Calculated properties

We ran HSE06 on the (001) surface of Mg5Ga2 [C2/c] (6.8 Å film) and found that its workfunction is 3.83 eV. When the (110) surface of Ru2CoNi2Al5 [P4mm] (8.3 Å film) is calculated with r²SCAN, the workfunction is 4.89 eV. We ran r²SCAN on trigonal AsIn₆NP₄ [P3m1] and found that its cell parameter a is 4.100 Å and its c lattice constant is 20.13 Å. When the (100) surface of V2RhGa [I4/mmm] (6.2 Å film) is calculated with HSEsol, the density of states N(E) averaged over approximately E_F ± 0.2 eV is 0.594 states/eV per atom. When orthorhombic EuNiSi₂(001) [Cmcm] (8.0 Å thick film) is calculated with HSE06 (remark: not the ground state), the calculated band gap E_g is 0.00 eV. We ran HSE03 on a (110)-oriented slab of AlCoCuIr (~8 Å thick, outermost Al replaced by Ni) and found that its calculated band gap E_g is 0.00 eV. When tetragonal GaIr₄SnU₄ [P4/m] is calculated with PBEsol, the formation energy is -0.40 eV per atom. When monoclinic Sc₆SeTe₂(010) [C2/m] (7.6 Å thick film) is calculated with HSE06 (remark: doubtful: it includes the strain energy of another functional's geometry), the surface formation energy is 1.14 J m-2. When tetragonal Br₂Cl₄Rb₂Ti(100) [I4/mmm] (14.3 Å thick film) is calculated with PBEsol, the ionization potential (IP) is 6.68 eV. We ran r²SCAN on a substitutional Si impurity at the B site in rhombohedral B₂BaO₆V [R3̄] (1 of 8 replaced) and found that its net μ_spin per cell is 5 μB. When neutral Si on the Se site in a sheet of SeSi₂ (simulation box of 24 atoms) is calculated with HSE12s, the E_vac − E_CBM is 4.61 eV. When a substitutional Pd impurity at the Cu site (6-fold site) in hexagonal Cu₄PtSr [P6̄m2] (1 of 24 replaced) is calculated with r²SCAN, the cell parameter a is 5.250 Å, the c lattice constant is 4.106 Å, the average distance from the impurity site to the 6 nearest atoms is 2.566 Å and the ΔV_atom/V_atom is 0.614 %.